| formula | case | theory | lowest Wiberg bond order from Mo to the ligand's O | highest Wiberg bond order from Mo to the ligand's O | Wiberg bond order from Mo to the ligand's OH | Wiberg bond order from Mo to oxo | Wiberg bond order from Mo to water |
|---|---|---|---|---|---|---|---|
| [MoO(H₂O₂)(O₂)₂(H₂O)] (solvent: water) | roughly pentagonal bipyramidal, singlet, ligand bound by 4 O and 1 OH, protonated at O and coordinated O; ligand, in any protonation state: peroxide | ωB97M-V/SMD//B3LYP-D4 with no outer waters | 0.73 | 0.74 | 0.10 | 1.89 | 0.34 |